First-principles data

restructured β-Ga2O3(010) surface, fluorinated with terminal and bridge-bonded F, onto which 0.7 HF per nm² have been adsorbed, cell area 1.37 nm² by r2SCAN+rVV10 (remark: a rebuilt layer, which a real surface needn't reach) => mean net atomic charge (Bader) of added F with 1 Ga neighbours -0.73 e, r(F-Ga), average bond length for added F atoms bonded to 1 Ga 1.777 Å
rock salt-type Al0.75Sc0.25N:Gd (2.08% of cations), fully relaxed, single Al35Sc12GdN48 SQS by r2SCAN+rVV10 (remark: not checked against measurements) => cell length a 4.197 Å